crystal & space group & theory & heat of formation [eV atom⁻¹] \\
\hline
IrPS & Pca21 & PBE & -0.76 \\